hybrid DFT (HSE06) run on ferroelectric orthorhombic HfO2, V_{Hf}, charge -3, spin 1/2, about C1 symmetry, nucleus: Hf with 7 O at 2.02 to 2.24 Å, 2.11 Å from the atom with the most spin (remark: this charge is never the stable one; the electron may be partly the host's own; the isotropic part lacks core polarization) finished: ¹⁷⁷Hf A-tensor eigenvalue of smallest magnitude = -19.0 MHz, intermediate-magnitude principal value of the ¹⁷⁷Hf hyperfine tensor = -21.7 MHz, ¹⁷⁷Hf principal hyperfine coupling constant (largest in magnitude) = -22.4 MHz